Calculated properties

tetragonal Mg-Rh-Cu compound Mg3RhCu2 (#123), (110) slab, film 11.1 angstroms in thickness by r2SCAN => average distance from each atom to its closest neighbor 2.644 Å, film thickness t from the outermost nuclear positions 9.055 Å, minimum interatomic distance 2.584 Å
orthorhombic barium trisulfide (BaS3) (#41), (100) slab, film 3.4 angstroms in thickness by HSE06 => average distance from each atom to its closest neighbor 2.334 Å, film thickness t from the outermost nuclear positions 1.524 Å, minimum interatomic distance 2.079 Å
tetragonal Sc-Co-Ni compound Sc4CoNi3 (#123), (110) slab, film 6.6 angstroms in thickness by PBEsol => average distance from each atom to its closest neighbor 2.598 Å, film thickness t from the outermost nuclear positions 4.453 Å, minimum interatomic distance 2.483 Å
monoclinic Cs2SrZn2Se4 (cesium strontium zinc selenide) (#12), (010) slab, film 8.4 angstroms in thickness by HSE06 => average distance from each atom to its closest neighbor 2.706 Å, film thickness t from the outermost nuclear positions 6.859 Å, minimum interatomic distance 2.277 Å
CoCu6 (R-3m), (0001) surface, 14.4 Å film by r2SCAN => average distance from each atom to its closest neighbor 2.514 Å, film thickness t from the outermost nuclear positions 12.43 Å, minimum interatomic distance 2.514 Å
orthorhombic NbTa2AsP2 (#38), (010) slab, film 19.9 angstroms in thickness by r2SCAN => average distance from each atom to its closest neighbor 2.528 Å, film thickness t from the outermost nuclear positions 18.93 Å, minimum interatomic distance 2.435 Å
rhombohedral Ti-V-W compound Ti2V2W3 (#166), (10-11) slab, film 11.2 angstroms in thickness by r2SCAN => average distance from each atom to its closest neighbor 2.617 Å, film thickness t from the outermost nuclear positions 10.53 Å, minimum interatomic distance 2.580 Å
Cr2Al (P-3m1), (10-10) surface, 10.5 Å film by r2SCAN (remark: doubtful) => average distance from each atom to its closest neighbor 2.455 Å, film thickness t from the outermost nuclear positions 9.443 Å, minimum interatomic distance 2.411 Å